{"compound": "lone Mg adatom at a square-microfaceted A step on Pt(111)", "method": "transition-state theory on RPBE with PBEsol's prefactor", "remark": "the same calculation in r2SCAN+rVV10 missed its lab check on barriers; only a scale, as the barrier is under 3 kT", "terrace diffusion hop rate per path at 250 °C [s⁻¹]": 2.4e+11, "terrace diffusion hop rate per path at 400 °C [s⁻¹]": 4.3e+11}
{"compound": "a single Fe adatom at a B step (with a triangular microfacet) of Pd(111)", "method": "transition-state theory on r2SCAN+rVV10 with PBEsol's prefactor", "remark": "this method missed its lab check on barriers; the adatom is metastable, as it's lower once it enters or rearranges the surface; the slab's magnetism may be an artefact; only a scale, as the barrier is under 3 kT", "terrace diffusion hop rate per path at 250 °C [s⁻¹]": 1.8e+11, "terrace diffusion hop rate per path at 400 °C [s⁻¹]": 3.3e+11}